compound	space group	case	method	remark	result
Al4As3Ga2Sb3	Cm	-	BLYP	-	V/N 28.2 Å³/atom
GeHfNiSi	Pmn21	-	LAK	doubtful: it includes the strain energy of another functional's geometry	formation energy from the elements -0.27 eV per atom
hexagonal rhenium diboride	-	at 3 GPa	TPSS	-	electronic DOS in a window of about ±0.2 eV centered on the Fermi energy 0.214 states/eV per atom
As2In3P4Sb3	Cm	-	PBE+D3(BJ)	doubtful: it includes the strain energy of another functional's geometry	formation energy from the elements 0.13 eV per atom